[r2SCAN + spin-orbit coupling] B6CaMn2 [Immm, #71]: orbital moments (spins along b, Mn) = 0.010 μB, orbital moments (spins along c, Mn) = -0.003 μB
[r2SCAN + spin-orbit coupling] CrIr3 [Pmmn, #59]: magnetic anisotropy constant = 3.88 MJ/m³, magnetic anisotropy energy = 1.3 meV per magnetic atom
[r2SCAN] Rh4AuZn5 [P4/mmm], 197Au Mössbauer spectrum: quadrupole splitting (Au) = -1.54 mm/s, field gradient Vzz (Au) = -14.5 ×10²¹ V/m², field gradient's asymmetry (Au) = 0.00
[r2SCAN + spin-orbit coupling] CrGaMn4 [C2/m, #12]: orbital moments (spins along [−0.02 0 1], Cr) = -0.018 μB, orbital moments (spins along b, Cr) = -0.017 μB